Simulation summary

DFT-PBE gives Cu2InO4Sc [P312] a conduction-band effective mass of 0.61 m₀.